Calculated properties

When a free-standing HfO2 slab (parent phase: polar orthorhombic Pca21, orientation: (101), cation layers: 6) (c as polar axis, positive polar surface functionalized with OH⁻ and negative one with H⁺, areal density 1 per 36 Å² each) is calculated with r2SCAN+rVV10 (remark: not checked against measurements), the surface stress along the cell's 5.01 Å edge (positive if tensile) is 0.43 N/m, the surface stress perpendicular to the cell's 5.01 Å edge (positive if tensile) is 5.54 N/m and the magnitude of the shear surface stress along the cell's 5.01 Å edge is 1.55 N/m.